Calculations on Zr5N2 (space group C2/m) with r²SCAN yield a phonon-limited resistivity at 300 K of 179.5 μΩ cm.
With r²SCAN, we obtain for Na2Sn2Se5 (space group Pbca) a net moment of 0.00 μB/atom.